## Ag2ZnSiSTe3 in No. 8
HISS results
V/N: 27.3 Å³ per atom

## ScAl2Si in No. 119
TPSS results
V/N: 16.3 Å³ per atom

## CaSbO2Cl in No. 11
DFT-PBEsol results
remark: without LO-TO splitting
highest phonon wavenumber at q = 0 (without LO–TO splitting): 629 cm-1

## Ti2PdAu3 in No. 99
hybrid DFT (HSE06) results
remark: without LO-TO splitting
highest phonon wavenumber at q = 0 (without LO–TO splitting): 270 cm-1

## Sr2Mg2HfScAu4 in No. 21, using the Sr2Mg2HfScPt4 cell parameters
DFT-PBEsol results
calculated Eg: 0.00 eV

## kesterite Ag2ZnSiS4
DFT (LDA) results
calculated Eg: 1.40 eV
experiment: Ag2ZnSiS4 (Pc): optical gap = 3.28 eV

## zirconium trisulfide (ZrS3) in No. 11, biaxially strained by -3.6% in the (001) plane
HSE06+D3(BJ) results
calculated direct band gap: 1.529 eV
experiment: unstrained ZrS3 (ZrSe3 type, P21/m): smallest direct gap = 2.57 eV (single crystal, E perpendicular to b, optical absorption)

## Sc5Pd in No. 12
DFT-PBEsol results
lowest Γ-point phonon frequency excluding acoustic modes (imaginary reported as negative): 84.10 cm-1

## Zr3S3SeTe2 in P31m
rVV10 results
lowest Γ-point phonon frequency excluding acoustic modes (imaginary reported as negative): 68.86 cm-1

## AlZrZn2 in No. 123
r2SCAN+SOC results
calculated Eg: 0.00 eV

## Gd3RbTl2S6 in No. 12
DFT (LDA) results
remark: doubtful: it includes the strain energy of another functional's geometry
enthalpy of mixing ΔH_mix from the R-3m end members GdTlS2 and GdRbS2: -3.329 meV per atom

## LaCuO3 in No. 167, -1.5% biaxial strain in (10-10), no Poisson relaxation
DFT (r2SCAN) results
density of states within about 0.2 eV of the Fermi energy: 0.245 states/eV per atom
energy difference ΔE with respect to the unstrained lattice: 6.645 meV per atom
mean biaxial stress (tension positive): -6.521 GPa

## Ba2TiSnO6 in No. 225
DFT (r2SCAN) results
lattice parameter a: 8.124 Å
crystallographic density Dx: 6.656 g/cm^3
mean nearest-neighbour distance: 2.171 Å

## Zn2TiPbO6 in No. 146
DFT (r2SCAN) results
calculated Eg: 2.12 eV

## TiTeHI in R3m
PET-OMat-S+D3(BJ) (machine-learned potential) results
polycrystalline shear modulus in the Voigt-Reuss-Hill approximation: 27.62 GPa
VRH-averaged elastic modulus E: 68.37 GPa
C11: 136.6 GPa
C12: 44.30 GPa
C13: 10.00 GPa
C33: 49.98 GPa

## Ti2CuGe in No. 123, biaxially strained by +0.5% in the (001) plane
r2SCAN+rVV10+SOC results
density of states within about 0.2 eV of the Fermi energy: 0.919 states/eV per atom
⟨vF⟩: 2.657 10⁵ m/s
energy difference ΔE with respect to the unstrained lattice: 0.335 meV per atom
mean biaxial stress (tension positive): 0.619 GPa

## BaIrSiO6 in P312, +1% uniaxial strain along [11-20]
DFT (r2SCAN) results
remark: without LO-TO splitting
highest phonon wavenumber at q = 0 (without LO–TO splitting): 748 cm-1

## Ag2HgSiSeTe3 in No. 8
SG4 results
E_f: -0.08 eV atom⁻¹

## Ga6Se5S in No. 156, under an applied pressure of 3 GPa
GW (G0W0 from HSE06) results
calculated Eg: 1.96 eV

## Zr3SiC in Pm-3m
AM05 results
V/N: 17.4 Å³ per atom

## MnGa4 in No. 229
TPSS results
magnetic moment: 0.00 μB per atom

## Mg3CdZr4Zn4 in No. 107
DFT-PBEsol results
E_f: -0.14 eV atom⁻¹

## Zr3NbAl2C2 in No. 156
DFT (r2SCAN) results
ρ(300 K): 38.1 uOhm cm

## Ga4AsPSb2 in No. 82, +1.5% strain along [100], no Poisson relaxation
GLLB-SC results
calculated direct band gap: 0.706 eV